Calculated properties

* InSbSe₃ (100) surface (space group Pnma, No. 62), 5.0 Å film: PBEsol+D3(BJ) (remark: doubtful: it includes the strain energy of another functional's geometry) surface formation energy 0.5 J m⁻²
* As₄CaNi₆ (space group P-6m2, No. 187): rMS-RPBEl density of states N(E) averaged over approximately E_F ± 0.4 eV 0.577 states/eV per atom
* PdRh₂Sn (100) surface (space group I4/mmm, No. 139), 4.1 Å film: r²SCAN surface formation energy 1.7 J m⁻²
* In3AlAs4 (space group Pm), Cd substituting for Al (site 1 of 2), 1 in 4: r²SCAN cell length a 8.528 angstrom, cell length b 4.281 angstrom, c-axis length 11.96 angstrom, ⟨d_NN⟩ (dopant site, 4-fold coordination) 2.640 angstrom, per-atom volume change ΔV/V_0 1.154 %
* Ca₃Hf₂N₆Ta (space group C2/m, No. 12): HSE computed energy band gap 0.0 eV
* HfTi4Se5Te5 (space group P3m1): rev-vdW-DF2 density of states N(E) averaged over approximately E_F ± 0.4 eV 0.487 states/eV per atom
* AuCuInSn3 (space group P3m1), neutral In vacancy (next to 1 Au, 1 Cu and 6 Sn), 36-atom cell: vdW-DF-C09 density of states N(E) averaged over approximately E_F ± 0.4 eV 0.404 states/eV per atom
* Co₅Ti (100) surface (space group Cmmm, No. 65), 5.2 Å film: optB88-vdW (remark: doubtful: it includes the strain energy of another functional's geometry) surface formation energy 3.0 J m⁻²